Computed values

PtFrF<sub>6</sub> (R-3m) / PET-MAD-S 1.6 (machine-learned potential) (remark: doubtful: it relaxed to a cell whose proportions differ from the given one's by over 8%) / volume 18.5 A^3/atom
MgCaSrPSb (Cmc2<sub>1</sub>) / LDA / volume 26.9 A^3/atom